| Compound | Space group | Functional | Result |
|---|---|---|---|
| BaCoSbO5 | C2/c | r²SCAN+U | average spin moment per Co atom including induced moments 4 Bohr magnetons |
| NdFe3(BO3)4 | R32 | r²SCAN+U | average spin moment per Fe atom including induced moments 5 Bohr magnetons |
| GeVO4 | No. 65 | r²SCAN+U | average spin moment per V atom including induced moments 1 Bohr magnetons |
| BaMn2As2 | No. 139 | r2SCAN | average spin moment per Mn atom including induced moments 4.48 Bohr magnetons |
| spinel CoMn2O4 | - | r2SCAN | average spin moment per Co atom including induced moments 2.91 Bohr magnetons; average spin moment per Mn atom including induced moments 3.9 Bohr magnetons |
| Li5MoBr8 | Cmmm | r²SCAN+U | average spin moment per Mo atom including induced moments 3 Bohr magnetons |
| V3AuC | No. 221 | r2SCAN | average spin moment per V atom including induced moments 1.11 Bohr magnetons |
| AcFeN2 | No. 152 | r2SCAN | average spin moment per Fe atom including induced moments 3.87 Bohr magnetons |
| CsGdMgS3 | No. 63 | r²SCAN+rVV10 | average spin moment per Gd atom including induced moments 7 Bohr magnetons |
| half-Heusler TiIrSn | - | r2SCAN | average spin moment per Ti atom including induced moments 0.95 Bohr magnetons |
| GdP5 | P21/m | r2SCAN | average spin moment per Gd atom including induced moments 7 Bohr magnetons |
| wolframite-type MnReO4 | No. 13 | r2SCAN | average spin moment per Mn atom including induced moments 4.58 Bohr magnetons; average spin moment per Re atom including induced moments 0.75 Bohr magnetons |
| Ta3FeAl2C | Fd-3m | r2SCAN | average spin moment per Fe atom including induced moments 1.24 Bohr magnetons |
| Tl2ReBr2Cl4 | I4/mmm | r²SCAN+rVV10 | average spin moment per Re atom including induced moments 3 Bohr magnetons |
| NiTiMoO6 | No. 102 | r²SCAN+U | average spin moment per Ni atom including induced moments 2 Bohr magnetons |
| YScIn2 | Pmmm | r2SCAN | average spin moment per Y atom including induced moments 0.41 Bohr magnetons; average spin moment per Sc atom including induced moments 0.40 Bohr magnetons |